First-principles data

crystal & space group & system & method & total spin moment per cell [μ_B] & largest local spin magnetic moment μ_spin [μ_B] \\
\hline
ferroelectric LN & R3c & substitutional indium on the niobium site (In_Nb), 1 in 8 & AM05 & 1.999 & 0.419 \\
MnTiVSe4 & P1 & substitutional ruthenium on the titanium site (Ru_Ti), 1 in 4 & r2SCAN+rVV10 & 0.000 & 4.393 \\
Rb4SeTe & R-3m & neutral rubidium vacancy (V_Rb) (4-fold site), 24-atom cell & PBEsol+D3(BJ) & 1 & 0.212 \\
Al2SiO5 & Pnnm & substitutional mercury on the aluminum site (Hg_Al) (5-fold site), 1 in 8 & DFT-r2SCAN & 1 & 0.282 \\